| Formula | Symmetry | experiment | Functional | Remark | Result |
|---|---|---|---|---|---|
| CuGaO2, doped with 10^19.6 cm⁻³ Mg, grown at 600 °C with anion share 1 and copper share 0 and 10^−0.5 bar of hydrogen, annealed at 550 °C | - | - | VASP (PBEsol) | hydrogen from H2 or its compound with the anion, whichever gives it the lower chemical potential | log10 of the holes per cm³ 19.73; acceptor level 0.452 eV |
| GaSe:Cd ([Cd] = 10^16.6 cm⁻³, growth temperature 700 °C, anion share 0.9) | - | - | HSE06 defect energies in mass-action equilibrium | - | log10 of the holes per cm³ 15.55; log10 of the compensating charge per cm³ 13.77 |
| SiO2 in the CHA framework with CF2 at 3 bridging sites | - | - | Our DFT code (PBE-D3) | - | stiffness under even strain 34.5 GPa; static permittivity 3.19; density 1.76 g/cm³ |
| rock-salt CaS | Fm-3m | band gap = 4.4 eV | r2SCAN | - | calculated band gap 2.80 eV |